formula & symmetry & functional & V/N [Å³ per atom] \\
\hline
La$_{8}$C$_{3}$N & P6$_{3}$mc, #186 & r2SCAN & 26 \\